Formula  Space group  Case  Theory  Hole effective mass mh* harmonically averaged over directions [m0]
GeTi3O8  Pmmm  -  PW91  2.111
WMoSe₄  Pmmn  under biaxial strain of +1% in the (010) plane  PBE  0.802